Calculated properties

r²SCAN-D4/SMD//B3LYP-D4 predicts that aqueous-phase Sn–O bond scission via O-attack of NH<sub>2</sub>OH on the SnO<sub>2</sub> model cluster Sn(OH)<sub>3</sub>-OSn(OH)<sub>3</sub> (3 added explicit waters, c(etchant) = 1 mol/L, via initial addition of the new group to the metal) (remark: this method missed its lab check; the change with temperature is unreliable; the metal has fewer neighbors than in many solids, so may react far more easily than its film; the metal may hold too few waters; ωB97M-V's barriers on metals are below measured ones; forms with a further bridge, which can be much lower, were left out) has a base-10 logarithm of the per-bond Eyring rate in s⁻¹ at 80 °C and an etchant concentration of 1 mol L⁻¹ of 5.4.
ωB97M-V/SMD//B3LYP-D4 predicts that the aqueous oxidation of the Si-Si bond of SiH2(SiH3)-SiH3 (a cluster model of silicon) by H2O2 with F⁻ (+3 explicit H2O, [preassociated etchant] = 1 M, stepwise oxidation) (remark: this method missed its lab check; the change with temperature is unreliable) has an activation free energy at 80 °C (largest rise from the reactants or any earlier minimum) of 114.8 kJ mol⁻¹ and a log10(k<sub>Eyring</sub>/s⁻¹) per bond at 80 °C with 1 mol/L pre-associated etchant of -4.1.
transition-state theory on ωB97M-V//r²SCAN+rVV10 predicts that H2 adsorbed on AlN(0001) surface (3/4 ML NH<sub>2</sub> + 1/4 ML NH<sub>3</sub> atop Al) bearing N-MoOCl<sub>3</sub>* formed from N-H* and MoOCl<sub>4</sub> with release of HCl (1.00 nm² supercell, gas pressure 10 Pa) (remark: not checked against measurements; the polar slab has an unscreened field; the precursor's own reaction is doubtful; the reference surface relaxed to a lower form) has a log10 of the equilibrium fractional coverage of the molecular (non-dissociated) precursor state at 250 °C, ignoring its reactions of -7.0.
HSE06-D3//r²SCAN+rVV10 predicts that HF on beta-Si<sub>3</sub>N<sub>4</sub> (10-10) having 4.5 NH<sub>2</sub>/nm² plus 4.5 NH/nm² (undissociated, 0.76 molecules/nm²) (remark: not checked against measurements) has an electronic adsorption energy ΔE<sub>ads</sub>, exothermic negative of -0.79 eV.